Calculated properties

Task: estimate the optB88-vdW result for AgInTe2 (Pmn21).
Answer: electronic density of states near the Fermi level (within about 0.4 eV) 0.147 states/eV per atom

Q: What does WC give for CoPtO2 (R-3m)?
A: The electronic density of states near the Fermi level (within about 0.4 eV) is 0.251 states/eV per atom.

Q: What does PBEsol give for AlCoFeMnSc2 (P2_1/m) (1 + 1 superlattice)?
A: The electronic density of states near the Fermi level (within about 0.4 eV) is 0.959 states/eV per atom, the spin polarisation of the electronic states near the Fermi level is -6.05 % and the maximum site-projected spin moment is 1.595 Bohr magnetons.

Task: estimate the LAK result for V2Zr2GeSi (P4mm).
Answer: electronic density of states near the Fermi level (within about 0.4 eV) 0.461 states/eV per atom

Task: estimate the rev-vdW-DF2 result for ZrTiSe2S2 (Pm) (1 + 1 superlattice).
Answer: electronic density of states near the Fermi level (within about 0.4 eV) 0.238 states/eV per atom

Q: What does mBEEF give for In2Cu2Au2NiCo (P-4m2) (1 + 1 superlattice) (remark: not the ground state)?
A: The electronic density of states near the Fermi level (within about 0.4 eV) is 0.376 states/eV per atom, the spin polarisation of the electronic states near the Fermi level is -5.03 % and the maximum site-projected spin moment is 1.858 Bohr magnetons.

Q: What does AM05 give for Co4NbTa (F-43m) (1 + 1 superlattice)?
A: The electronic density of states near the Fermi level (within about 0.4 eV) is 1.457 states/eV per atom.

Q: What does MS-B86bl give for NbTi (P-6m2) (1 + 1 superlattice)?
A: The electronic density of states near the Fermi level (within about 0.4 eV) is 1.335 states/eV per atom.

Q: What does PBEsol give for BiIn (P2_1/m) (2 + 2 superlattice) (remark: doubtful)?
A: The electronic density of states near the Fermi level (within about 0.4 eV) is 0.348 states/eV per atom.

Task: estimate the TM result for Ta2LuYN4 (P-3m1) (3 + 3 superlattice).
Answer: electronic density of states near the Fermi level (within about 0.4 eV) 0.042 states/eV per atom

Task: estimate the rev-vdW-DF2 result for CaCdGa3 (I-4m2).
Answer: electronic density of states near the Fermi level (within about 0.4 eV) 0.243 states/eV per atom

Task: estimate the r2SCAN-L result for Hf2YC3 (P-3m1).
Answer: electronic density of states near the Fermi level (within about 0.4 eV) 0.341 states/eV per atom

Q: What does r2SCAN give for Ta4Zr2TiHfGe4 (P4mm) (2 + 2 superlattice)?
A: The electronic density of states near the Fermi level (within about 0.4 eV) is 0.468 states/eV per atom.

Task: estimate the MS2 result for Cu2Al2Rh (P4/n) (2 + 2 superlattice).
Answer: electronic density of states near the Fermi level (within about 0.4 eV) 0.375 states/eV per atom

Task: estimate the HSE12s result for GaAlNp (P6/mmm) (2 + 2 superlattice).
Answer: electronic density of states near the Fermi level (within about 0.4 eV) 0.573 states/eV per atom, spin polarisation of the electronic states near the Fermi level 23.14 % and maximum site-projected spin moment 3.768 Bohr magnetons

Task: estimate the PBEsol result for Y3MgC (Pm-3m).
Answer: electronic density of states near the Fermi level (within about 0.4 eV) 1.019 states/eV per atom